Simulation summary

According to DFT-PBEsol, rhombohedral H₆VO₃F₃ [R3m, #160] has a net moment of 0.15 μB per atom.

According to OFR2, B19 TiAu has a net moment of 0.48 μB per atom.